DFT-r2SCAN predicts that the (10-11) surface plane of V₆ReFe₃ (R-3m) has a γ_surf of 2.9 J/m2.
r2SCAN+rVV10 predicts that SnGeO4 (Cmmm) has a volumetric mass density of 6.67 g/cm³, a decomposition energy ΔEd (compound minus competing phases) of 50 meV atom⁻¹ and a cohesive energy (E_coh) of 5.03 eV per atom.
DFT-r2SCAN gives BaBi₂Si₃O₉(TeO₃) (P2₁3) (temperature: 300) a c-axis lattice thermal conductivity at 300 K from the Boltzmann transport equation with r2SCAN of 1.64 W m⁻¹ K⁻¹.
DFT-HSE06 gives M-niobia a calculated minimum direct band gap of 3.29 eV. As measured, Nb2O5 (orthorhombic, Pbam) has a band gap of 3.5 eV.
r2SCAN+rVV10 predicts that SrMgH₄ (Cmc2₁) has a cell volume per atom of 12 Å³ per atom.
DFT-r2SCAN gives Fe₂NiH (P-3m1) a heat of formation of 0.0 eV per atom.
DFT-r2SCAN predicts that PtAuAl₄ (P4/mmm) has a net magnetization of 0.0 Bohr magnetons per atom.
r2SCAN+U, with HSE06's ε∞ predicts that Ba₂NiUO₆ (Fm-3m) has a maximum zone-center phonon frequency with LO-TO splitting of 739 cm⁻¹ and a width of the negative-permittivity region between 30 and 330 cm⁻¹ of 74 cm⁻¹.
DFT-HSE06 gives MgZnSc₃SbS₈ (P2₁/m) a cell volume per atom of 22 Å³ per atom.
DFT-r2SCAN predicts that Mg₇Ga₃Sb₃S₇ (Pmm2) has a heat of formation of -1.2 eV per atom.
linear response in r2SCAN gives YSc₂Zr₂N₅ (C2/m) (spin-orbit: if heavy) an electron-phonon coupling constant of 0.39.
r2SCAN+rVV10 predicts that the (11-1) surface plane of Cs₂Te₂S (P2₁) has a γ_surf of 0.2 J/m2.
DFT-r2SCAN gives Sc₃Ni₃Si (Cmcm) a cell volume per atom of 16 Å³ per atom.
Boltzmann equation in r2SCAN gives Al₄Si₃O₁₂ (I4₁22) a r2SCAN BTE coherent share of κ_lat at 300 K of 11.15 %, a κL anisotropy (max/min) at 300 K from the r²SCAN phonon BTE of 1.28, a r2SCAN phonon thermal conductivity κph in the direction of poorest heat conduction at 300 K of 8.90 W m⁻¹ K⁻¹, a ⟨Γ/ω⟩ (phonon BTE, r2SCAN, 300 K) of 1.21 % and a direction-averaged lattice contribution to the thermal conductivity at 300 K from Boltzmann transport theory at the r2SCAN level of 10.52 W m⁻¹ K⁻¹.
r2SCAN+rVV10 predicts that NOF (nitrosyl fluoride) (Pnma) has a cell volume per atom of 13 Å³ per atom.
DFT-HSE06 predicts that BeS (beryllium monosulfide) (P6₃mc) (temperature: 300) has a lattice part of the thermal conductivity parallel to c at 300 K (Boltzmann transport theory, HSE06 hybrid DFT) of 106.72 W m⁻¹ K⁻¹.